Compound  Space group  System  Theory  Work function [eV]
hexagonal Nb₂Co₃Ga  P6₃/mmc  (101̄0)-oriented surface  r²SCAN  4.53
orthorhombic Nd₃Rh₃Si  Cmcm  (011)-oriented surface  r²SCAN  2.72